First-principles data

r²SCAN gives Cl on Al's site in Al3Y (P63/mmc) (remark: not checked against measurements) a ΔEf relative to the most stable Cl site (Al-rich limit set by E_f = 0 for a native defect) of 0.36 eV.